| formula | space group | system | functional | remark | result | experiment |
|---|---|---|---|---|---|---|
| Ge1 O4 Si1 | Cmmm | - | DFT-r2SCAN | - | isotropic shear modulus μ (Hill approximation) 182.2 GPa; isotropic Young's modulus in the Voigt–Reuss–Hill (VRH) scheme 449.6 GPa; transverse wave speed c$_{T}$ in a polycrystalline solid 5.845 km s⁻¹; elastic Debye temperature θ$_{D}$ 943.1 K | - |
| Pd1 Pt3 Sc4 | R$\bar{3}$m | - | MACE-MPA-0 (machine-learned potential) | - | isotropic shear modulus μ (Hill approximation) 39.35 GPa; isotropic Young's modulus in the Voigt–Reuss–Hill (VRH) scheme 106.9 GPa; c$_{11}$ 187.8 GPa; c$_{12}$ 99.74 GPa; c$_{13}$ 89.79 GPa; c$_{33}$ 196.1 GPa | - |
| CdInSbSe | R3m | - | DFT-PBEsol | - | isotropic shear modulus μ (Hill approximation) 18.02 GPa; isotropic Young's modulus in the Voigt–Reuss–Hill (VRH) scheme 47.75 GPa; c$_{11}$ 74.22 GPa; c$_{12}$ 33.21 GPa; c$_{13}$ 29.11 GPa; c$_{33}$ 78.65 GPa | - |
| AlB$_{2}$ (aluminum diboride) | P6/mmm | - | MACE-MPA-0 (machine-learned potential) | - | isotropic shear modulus μ (Hill approximation) 70.65 GPa; isotropic Young's modulus in the Voigt–Reuss–Hill (VRH) scheme 193.4 GPa; c$_{11}$ 439.3 GPa; c$_{12}$ 193.1 GPa; c$_{13}$ 150.3 GPa; c$_{33}$ 363.7 GPa | Young's modulus = 500 GPa (single crystal, platelets, tensile, in platelet plane) |
| Co5 Ni1 Ti6 | Immm | - | EAM (force field) | - | isotropic shear modulus μ (Hill approximation) 31.45 GPa; isotropic Young's modulus in the Voigt–Reuss–Hill (VRH) scheme 87.26 GPa; Voigt-Reuss-Hill Poisson ratio ν$_{VRH}$ 0.387; v$_{L}$ (polycrystal) 5.227 km s⁻¹; transverse wave speed c$_{T}$ in a polycrystalline solid 2.243 km s⁻¹; elastic Debye temperature θ$_{D}$ 311.8 K | - |
| Ti2N2BrI | Pmm2 | on the lattice of Hf2N2BrI | rev-vdW-DF2 | - | isotropic shear modulus μ (Hill approximation) 19.23 GPa; isotropic Young's modulus in the Voigt–Reuss–Hill (VRH) scheme 42.51 GPa; Voigt-Reuss-Hill Poisson ratio ν$_{VRH}$ 0.105 | - |
| Co1 Ge1 Mn4 | Cmmm | - | MACE-MPA-0 (machine-learned potential) | - | isotropic shear modulus μ (Hill approximation) 73.43 GPa; isotropic Young's modulus in the Voigt–Reuss–Hill (VRH) scheme 184.6 GPa; Voigt-Reuss-Hill Poisson ratio ν$_{VRH}$ 0.257; v$_{L}$ (polycrystal) 5.095 km s⁻¹; transverse wave speed c$_{T}$ in a polycrystalline solid 2.913 km s⁻¹; elastic Debye temperature θ$_{D}$ 430.2 K | - |
| Ni1 Ta3 W2 | P4/mmm | - | PET-OMat-S (machine-learned potential) | - | isotropic shear modulus μ (Hill approximation) 58.25 GPa; isotropic Young's modulus in the Voigt–Reuss–Hill (VRH) scheme 160.5 GPa; Voigt-Reuss-Hill Poisson ratio ν$_{VRH}$ 0.378; v$_{L}$ (polycrystal) 4.250 km s⁻¹; transverse wave speed c$_{T}$ in a polycrystalline solid 1.882 km s⁻¹; elastic Debye temperature θ$_{D}$ 249.3 K | - |
| Ba1 Gd2 Se3 | P$\bar{3}$m1 | - | PET-OMat-S (machine-learned potential) | not the ground state | isotropic shear modulus μ (Hill approximation) 29.32 GPa; isotropic Young's modulus in the Voigt–Reuss–Hill (VRH) scheme 74.18 GPa; c$_{11}$ 88.74 GPa; c$_{12}$ 26.32 GPa; c$_{13}$ 40.52 GPa; c$_{33}$ 81.54 GPa | - |
| InMgSb | R3m | - | PET-OMAD-S (machine-learned potential) | - | isotropic shear modulus μ (Hill approximation) 12.90 GPa; isotropic Young's modulus in the Voigt–Reuss–Hill (VRH) scheme 34.73 GPa; c$_{11}$ 53.02 GPa; c$_{12}$ 33.80 GPa; c$_{13}$ 29.16 GPa; c$_{33}$ 49.68 GPa | - |
| wurtzite-derived Mg$_{2}$SbN$_{3}$ | Cmc2$_{1}$ | - | DFT-PBEsol | - | isotropic shear modulus μ (Hill approximation) 58.32 GPa; isotropic Young's modulus in the Voigt–Reuss–Hill (VRH) scheme 150.8 GPa; Voigt-Reuss-Hill Poisson ratio ν$_{VRH}$ 0.293; v$_{L}$ (polycrystal) 6.779 km s⁻¹; transverse wave speed c$_{T}$ in a polycrystalline solid 3.668 km s⁻¹ | - |
| anatase (titania) | - | - | GFN1-xTB (tight binding) | - | isotropic shear modulus μ (Hill approximation) 41.18 GPa; isotropic Young's modulus in the Voigt–Reuss–Hill (VRH) scheme 111.4 GPa; structural energy difference relative to the Pbcn form 108.7 meV/atom; Voigt-Reuss-Hill Poisson ratio ν$_{VRH}$ 0.353; v$_{L}$ (polycrystal) 6.454 km s⁻¹ | TiO2 (phase not stated): shear modulus = 112 GPa (298 K, isotropic average from single-crystal elastic constants), Young's modulus = 293 GPa, Poisson's ratio = 0.28 (polycrystal, 298 K); TiO2 (rutile, P42/mnm): longitudinal speed of sound = 9.21 km/s |
| Mg2Cd3S5 | I-4m2 | on the lattice of Mg2Cd3Se5 | DFT-PBEsol | - | isotropic shear modulus μ (Hill approximation) 19.76 GPa; isotropic Young's modulus in the Voigt–Reuss–Hill (VRH) scheme 48.87 GPa; c$_{11}$ 62.10 GPa; c$_{12}$ 9.19 GPa; c$_{13}$ 22.28 GPa | - |
| Co3 Cu1 Ta2 | R$\bar{3}$m | - | PET-OMat-S (machine-learned potential) | - | isotropic shear modulus μ (Hill approximation) 97.17 GPa; isotropic Young's modulus in the Voigt–Reuss–Hill (VRH) scheme 252.6 GPa; c$_{11}$ 362.2 GPa; c$_{12}$ 127.7 GPa; c$_{13}$ 143.9 GPa; c$_{33}$ 336.0 GPa | - |
| Hf2CuAs4 | P-4m2 | - | PET-MAD-S 1.6 (machine-learned potential) | - | isotropic shear modulus μ (Hill approximation) 51.30 GPa; isotropic Young's modulus in the Voigt–Reuss–Hill (VRH) scheme 132.8 GPa; c$_{11}$ 189.3 GPa; c$_{12}$ 89.94 GPa; c$_{13}$ 73.31 GPa; c$_{33}$ 137.5 GPa | - |
| Lu1 Se2 Tl1 | R$\bar{3}$m | - | PET-OMat-S (machine-learned potential) | - | isotropic shear modulus μ (Hill approximation) 23.66 GPa; isotropic Young's modulus in the Voigt–Reuss–Hill (VRH) scheme 59.56 GPa; c$_{11}$ 74.46 GPa; c$_{12}$ 21.63 GPa; c$_{13}$ 26.20 GPa; c$_{33}$ 72.89 GPa | - |